DFT results

Sc3Y2Ga2N7 (space group R3m, No. 160), P = 12 GPa by PBEsol → calculated bandgap 0.23 eV